First-principles data

When arsenic replacing oxygen in ZnO (neutral, 1 unpaired electron) is calculated with DFT-HSE06, the As–Zn distance (4th nearest Zn atom) is 2.39 Å and the As–Zn stretching force constant for the 4th nearest Zn atom is 4.9 eV/Å².